Task: estimate the PBE result for BaSrHf2O6 [I-42m] (+2% biaxial strain in the (110) plane).
Answer: theoretical lowest direct bandgap 3.820 eV